Simulation summary

RPBE on r2SCAN geometries gives an extra In atom in amorphous Ru72B28 (relaxed from the largest voids, mean over sites) (remark: the same calculation in r2SCAN missed its lab check; a learned potential made the glass; other atoms move most in some hops; single hops understate the barrier to diffusion) a lowest single-hop migration barrier of 1.99 eV.